Computed values

pre-reactive complex for the protonolysis reaction Mo(NH$_{2}$)$_{2}$Cl$_{3}$ + NH$_{3}$ → Mo(NH$_{2}$)$_{3}$Cl$_{2}$ + HCl in the gas phase, spin-1/2 state by ωB97X-D3(BJ) -> entropy difference ΔS vs. free reactants (298 K, 1 bar) -141.1 J/(mol K), sum of Hirshfeld charges on the atoms of the first reactant -0.22 e, fragment spin population of reactant 1 1.00
α-cristobalite SiO2(101) with 4.9 single silanols per nm², reaction O-AlEt2* + OH → O-AlEt(OH)* + Et (ligand's substitution by a radical; following O-H* + AlEt3 → O-AlEt2* + C2H6; the grafted Al is bonded to one O and one OH of the surface), 1.63 nm² cell by HSE06-D3(BJ)//r2SCAN+rVV10 (remark: not checked against measurements; the surface has already gained unpaired spins) -> ΔE‡ (from the adsorbed state) 0.07 eV
Cl atom loss from gaseous InCl$_{2}$(NC$_{4}$H$_{8}$) to form InCl(NC$_{4}$H$_{8}$), ligand: pyrrolidino by CCSD(T)//ωB97X-D3(BJ) (remark: not checked against measurements) -> 0 K bond dissociation energy 3.68 eV
the reaction Co(Me-amd)2* → Co(CH3NC(CH3)NCH2)(Me-amd)* + H* on Co/Si-terminated CoSi(100) precovered with 5.1 CH3 per nm², 1.56 nm² cell, Me-amd: N,N'-dimethylacetamidinate by optB88-vdW//rev-vdW-DF2 (remark: the same calculation in rev-vdW-DF2 missed its lab check on clean surfaces' barriers) -> reaction barrier measured from the adsorbed reactant 1.26 eV, E$_{a}$,app (from the gas-phase reactant) -2.08 eV
gas-phase ligand exchange MoOF4 + Al(N(CH3)2)3 → MoO(N(CH3)2)F3 + Al(N(CH3)2)2F by ωB97X-D3(BJ) -> entropy of reaction at 298 K and 1 bar 34.1 J/(mol K), ZPE correction to ΔH$_{rxn}$ -0.2 kJ/mol
monoclinic ZrO2 [P21/c], C on O's site, on the O site with 3 Zr neighbours at a mean 2.09 Å, net spin 2 μB at charge +2 and 1 μB at charge +1, in a metastable form at charge +2 by HISS (remark: one charge is never the lowest (negative U); the host also self-traps holes; such values missed their lab check) -> 0 K emission peak width (FWHM) for capture of a VBM hole by the +1 charge state 0.56 eV
H$_{2}$O$_{2}$ adsorbate on Si(111) with a complete Si–Cl termination layer, non-dissociative adsorption, θ = 0.87 nm⁻² by r2SCAN+rVV10 (remark: at best metastable, as a reacted form is lower in r2SCAN+rVV10) -> E$_{def}$,surf 0.00 eV, molecular deformation energy on adsorption 0.00 eV, ΔE$_{int}$ of the deformed adsorbate and slab -0.21 eV, nonlocal correlation contribution to the adsorption energy (dispersion) -0.09 eV, change in zero-point energy upon adsorption 0.02 eV, highest harmonic wavenumber of the adsorbate 3750 1/cm
zinc-blende ZnTe, Si-for-Te substitution, charge state -2, free-carrier scattering neglected, defect concentration 1 × 10²⁰ cm⁻³ by r2SCAN + T-matrix and Boltzmann transport (remark: this method missed its lab check on dopants that give free carriers; the defect's scattering is probably a little low; the change in the bonds probably reaches beyond the atoms calculated) -> ⟨τ$_{ph}$-def⁻¹⟩ at 0.5 THz 0.068 ns⁻¹, ⟨τ$_{ph}$-def⁻¹⟩ at 1 THz 1.3 ns⁻¹, ⟨τ$_{ph}$-def⁻¹⟩ at 1.5 THz 34 ns⁻¹, ⟨τ$_{ph}$-def⁻¹⟩ at 2 THz 50 ns⁻¹
amorphous In-Ga-Zn oxide (In:Ga:Zn = 2:3:1), O atom (bonded to 2 Ga and 1 Zn; to 1 In, 2 Ga and 1 Zn without the defect; 2.80 Å from the defect) at interstitial H (charge +1; as a hydroxyl; nearest metals Ga at 2.5 Å, Ga at 2.6 Å, Ga at 2.6 Å, Zn at 2.7 Å and In at 2.8 Å) by r2SCAN meta-GGA (remark: not checked against measurements; a learned potential made the glass; without the cell's charged background, about 0.2 eV higher per unit of positive charge; with the core hole its sign may differ) -> initial-state O 1s binding energy relative to the average for oxygen in the defect-free film -0.33 eV, initial-state O 1s core-level binding energy shift relative to the same atom in the defect-free structure 0.30 eV
TiB$_{2}$ [P6/mmm, no. 191], cleavage fracture on (11$\bar{2}$0) planes, AlB$_{2}$-type phase, cut through a 1.51 Å interlayer gap, Ti and B atoms in the outermost plane of each half by RPBE on rescaled r2SCAN geometries (remark: not checked against measurements) -> work of cleavage into two relaxed (1×1) surfaces 7.59 J/m^2, unrelaxed work of separation (both surfaces combined) 7.69 J/m^2, rigid-block cohesive strength estimated at the separation of maximum traction in r2SCAN 63.6 GPa
HCOOH* dissociation to HCOO* + H* on CO/Ru(10$\bar{1}$5) with 8.9 CO species/nm², supercell area of 1.35 nm² by optB88-vdW//rev-vdW-DF2 (remark: not checked against measurements; the layer rearranges into a higher form than its reference, and a lower one may exist; the search may have missed a lower arrangement of the layer) -> ΔE of reaction with adsorbates at infinite separation -0.55 eV
ZB InP, diffusion of interstitial Sb, path: the lowest for long-range travel, charge +3 by HSE06 hybrid DFT (remark: a rival form or path lies close; the same calculation in r2SCAN missed its lab check) -> activation volume for migration (positive when the barrier increases with pressure) -2.9 Å3, biaxial strain sensitivity of the activation energy for migration, (001) plane, tension positive, signed minimum over orientations -7 meV/%, strain derivative of the migration barrier for biaxial strain in the (001) plane (tensile positive), maximum over orientations 49 meV/%, lowest (signed) strain coefficient of the migration energy among orientations, under uniaxial tension along [110] -43 meV/%, maximum strain derivative of the migration barrier over orientations, uniaxial stress along [110] (tensile strain positive) 55 meV/%